Ga on Al's site next to Li on Al's site in wurtzite AlN (P63mc) (charge -1, spin 1/2, about Cs symmetry, nucleus: Al with 4 N at 1.87 to 1.91 Å, 1.88 Å from the atom with the most spin, mean of 2 alike) was studied in PBEsol on HSE06 geometries (remark: the isotropic part lacks core polarization), where its isotropic ²⁷Al hyperfine coupling a equals -19.7 MHz and its axial ²⁷Al hyperfine coupling b (A∥ = a + 2b) equals 0.78 MHz.